Calculated properties

compound  symmetry  functional  remark  formation energy [eV/atom]
VCuAgSO3  #1  LDA  doubtful: it includes the strain energy of another functional's geometry  -1.30
ordered Sr0.75Ca0.25Ge  #8  MACE-MPA-0 (machine-learned potential)  -  -0.64
GaNi2Si  #123  HSE06  doubtful: it includes the strain energy of another functional's geometry  -0.45
ordered Sb1.5P0.5As2Ga  #44  r2SCAN+SOC  -  0.06
Al2Rh3Y  #191  BEEF-vdW  -  -0.88
PtZrHfS6  #8  r2SCAN+rVV10  -  -1.37
CaScCu2Pb2  P-3m1  HSE06  -  -0.40
barium disulfide (BaS2)  #140  LDA  -  -1.71
Pb2SeS  C2/m  rVV10  doubtful: it includes the strain energy of another functional's geometry  -0.63
Pd4Ge  #65  r2SCAN+rVV10  -  -0.34
germanium diphosphide (GeP2)  #205  optB88-vdW  -  0.08
NaCdPO4  I-4  r2SCAN  -  -2.16
ordered BeZn0.75Cd0.25Se2  #1  OFR2  doubtful: it includes the strain energy of another functional's geometry  -0.78
TlKSSe  #24  BLYP  doubtful: it relaxed to a cell whose proportions differ from the given one's by over 8%  -0.75
NiTi3  #123  RPA@r2SCAN  -  -0.17
Sb2InGaS6  R3  PBEsol  -  -0.39